Ba3 S5 Si1 in Pnma; r2SCAN+rVV10; max. phonon frequency 577 cm-1; highest zone-centre LO frequency 577 cm-1; ⟨ω_ph⟩ 194 cm-1; Debye characteristic temperature from the first moment of the phonon spectrum 373 K; largest phonon band gap 146 cm-1; zero-point energy correction 36.2 meV per atom
P14 Sr3 in P2₁/c, at a temperature of 600 K; r²SCAN; wavenumber below which modes carry 50% of the heat in a polycrystal with 100 nm grains 40 cm-1; wavenumber below which modes carry 90% of the heat in a polycrystal with 100 nm grains 101 cm-1